Simulation summary

Within r2SCAN meta-GGA, TaMo3Se6Te2 [P3m1, no. 156] is found to have a DOS within ~0.4 eV of E_F of 0.203 states/eV per atom, a spin polarisation of the electronic states near the Fermi level of -3.91 % and a maximum atom-resolved spin moment of 0.376 μB.

Within r2SCAN meta-GGA, Ca2AuO2Br [R-3m, no. 166] is found to have an average volume per atom of 20 Å3/atom.

Cadmium substituting for germanium in L12 Ni3Ge (1 out of 8) was studied in GGA-PBEsol, where its ΔE_sub equals 2.0 eV.

Within BEEF-vdW, Mg3TiNi4 [P4/mmm] (remark: doubtful: it includes the strain energy of another functional's geometry) is found to have an enthalpy of formation of -0.3 eV per atom.

the (100) Bi2SSe2 surface [Pnma, no. 62] (t_film = 11.5 Å) was studied in HSE06 hybrid DFT, where its average nearest-neighbor distance equals 2.689 Å, its distance between the top and bottom atomic planes of the slab equals 11.38 Å and its shortest interatomic distance d_min equals 2.635 Å.

Within r²SCAN+D4+SOC, K2Na2HgAs2 [R-3m] is found to have an enthalpy of formation of -0.5 eV per atom.

the (100) In3BiTe4 surface [I4/mmm, no. 139] (t_film = 6.2 Å) was studied in r2SCAN meta-GGA, where its γ_surf equals 0.2 J/m^2.

Within HSE03, the (110) surface of Zr3ZnO [Cmcm] (6.5 Å film) (remark: doubtful: it includes the strain energy of another functional's geometry) is found to have a γ_surf of 1.9 J/m^2.